DFT results

Within r²SCAN, Pb substituting for Ag (site 1 of 2) in CoAg (P3m1) (1 in 18) (remark: doubtful) is found to have a substitution energy of 0.29 eV.
A neutral Vac_Ta center (next to 2 Mo, 2 Ta and 4 W) in Mo2Ta3W3 (Amm2) (supercell size: 32 atoms, reference: pure elements) was studied in GGA-PBEsol, where its formation energy equals 4.43 eV.
Ga3In2N7Sc2 (Cm) was studied in TPSS, where its mean electron effective mass equals 0.17 m_e.
Within HISS, Ga2IrSr2 (010) (C2/m) (4.3-Å-thick slab) is found to have a density of states within about 0.2 eV of the Fermi level of 0.568 states/eV per atom.